First-principles data

DFT-r2SCAN run on Y3ScIn2N6 (Pmmm, No. 47) finished: cell parameter a = 3.381 Å, unit-cell parameter b = 4.758 Å, c-axis lattice parameter = 10.12 Å